crystal & system & theory & remark & formation energy of the defect in charge state +1 relative to the same site passivated by hydrogen [eV] & formation energy of the defect in charge state 0 relative to the same site passivated by hydrogen [eV] & formation energy of the defect in charge state -1 relative to the same site passivated by hydrogen [eV] \\
\hline
SiO2/Si(110) & Si dangling bond (backed by three Si, a centre of the Pb family) near the interface, 0.9 Å into the Si from interface 2, Fermi level at the VBM of Si, against H2 molecules & HSE & one site in one model; not checked against measurements & 0.88 & 1.03 & 2.16 \\